First-principles data

r2SCAN gives GaV2S4 [#44] a barycentre of the filled part of the S 3p band referenced to the Fermi energy of -3.83 eV.
r2SCAN gives Y5GeSe4 [#87] a barycentre of the filled part of the Se 4p band referenced to the Fermi energy of -5.09 eV.
r2SCAN+rVV10 gives La6As2Te3S [#12] a barycentre of the filled part of the S 3p band referenced to the Fermi energy of -4.68 eV.